Simulation summary

r2SCAN+rVV10 predicts that CuCrTe4 (C2/m, No. 12) has a ρλ along the worst axis of 92.4 ×10⁻¹⁶ Ω m². r2SCAN predicts that NbP2O7 (P21, No. 4) has an E_f of -2.49 eV per atom. r2SCAN+U gives Y3WO7 (C2221) a Pugh's ratio B/G of 2.34, a compressional wave velocity of 6.27 km s⁻¹, a transverse acoustic velocity of 3.27 km s⁻¹, an average elastic wave velocity vm of 3.66 km s⁻¹, a Debye temp. of 462 K and an amorphous limit of the lattice thermal conductivity of 1.3 W m-1 K-1. r2SCAN predicts that ordered Ge0.75Si0.25 (P-4m2, No. 115) has an average QTAIM atomic volume of Ge of 22.8 Å³ and an average QTAIM atomic volume of Si of 19.7 Å³. r2SCAN gives NaLiPd2F6 (R3) a valence band effective density of states Nv at 300 K of 1.6e+21 cm^-3, an energy separation to the next valence band of the same spin of 0.00 eV and a splitting between the highest spin-up and highest spin-down valence states of 0.05 eV. r2SCAN gives CrGe (Amm2) a NN Cr–Cr separation of 2.48 angstrom and a minimum Cr–Ge interatomic distance of 2.54 angstrom. r2SCAN+U predicts that AmGe2VO7 (C2, No. 5) has an average volume per atom of 12.9 Å3/atom. r2SCAN+rVV10 shifted to the HSE06 gap predicts that Rb2PbCe2S6 (C2/m, No. 12) has a computed offset of the absorption onset above the band gap of 0.19 eV, a threshold energy for direct absorption of 10 per micrometer of 2.59 eV, a 589 nm absorption coefficient due to k-conserving transitions of 1.8 per μm and a η_max of an ideal 0.5 μm thick solar cell (direct transitions only) of 18.2 %. r2SCAN shifted to the HSE06 gap + spin-orbit coupling gives KYPo2 (R-3m, No. 166) a static refractive index n(0) of 2.77, an optical dielectric constant of 7.65, a refractive index at 589 nm of 3.85, a long-wavelength Δn of 0.268, a birefringence at 589 nm of 0.818 and a threshold energy for direct absorption of 1 per micrometer of 1.71 eV. HSE06 predicts that Tl2Cr3O12 (Pbcn) has a computed min. direct gap of 3.12 eV, a computed energy gap including spin-orbit interaction of 3.12 eV and a computed smallest direct gap including spin–orbit coupling (SOC) of 3.12 eV. r2SCAN+rVV10 gives K2CeNp2S6 (C2/m, No. 12) a zz component of the K electric-field-gradient tensor in its principal axis system of -1.42 ×10²¹ V/m², an asymmetry parameter of the electric field gradient at K of 0.00, a K quadrupolar coupling constant CQ (absolute value) of 2.07 MHz and a highest ν_NQR(K) of 1.03 MHz. HSE06 gives NiIr2Pd (R-3m, No. 166) a computed Eg of 0.00 eV. r2SCAN predicts that Y5Co3 (I4/mcm, No. 140) has a magnetisation μ0M of 0.066 T and a spin polarization at EF of -4 %. r2SCAN predicts that Fe3PdPt12 (P4/mmm, No. 123) has a ρλ along the worst axis of 15.2 ×10⁻¹⁶ Ω m² and a spin polarisation of the current of 12 %. r2SCAN+rVV10 predicts that LaTiSb2 (P4/nmm, No. 129) has a volume dependence of the magnetic moment, ∂ln m/∂ln V of 0.60 and a bulk modulus of 73.2 GPa. r2SCAN predicts that CaMgAgGa2 (I-4m2, No. 119) has an average volume per atom of 21.0 Å3/atom. r2SCAN gives Mg3Rh2P2 (Pbcm, No. 57) an average volume per atom of 16.3 Å3/atom. HSE06 predicts that C9H4Cl3IO (P-1, No. 2) has a computed Eg of 4.36 eV. r2SCAN+rVV10 predicts that La5Al4Br4 (I4/mcm, No. 140) has a DOS at EF of 0.48 per eV per atom. r2SCAN shifted to the HSE06 gap predicts that Y2HfSe5 (Pnma, No. 62) has a refractive index at 589 nm for light polarized along a of 3.33, a nb(589 nm) of 3.39 and a nc(589 nm) of 3.31. r2SCAN + spin-orbit coupling gives Ag3AuF6 (P21/c, No. 14) an electronic band gap at the r2SCAN+SOC level of 0.98 eV. r2SCAN+rVV10 gives P4O8 (C2/c, No. 15) an avg. Bader charge (P) of 3.10 e and an avg. Bader charge (O) of -1.55 e. r2SCAN+rVV10 gives Rb3LaTb2Se6 (C2/m, No. 12) (remark: 4f levels left out) an energy above hull (E_hull) of 5 meV/atom and a crystallographic density Dx of 5.23 g cm⁻³. r2SCAN predicts that LaMgRh2 (P4/mmm, No. 123) has an average imaginary part of the interband relative permittivity (800–2500 nm) of 16.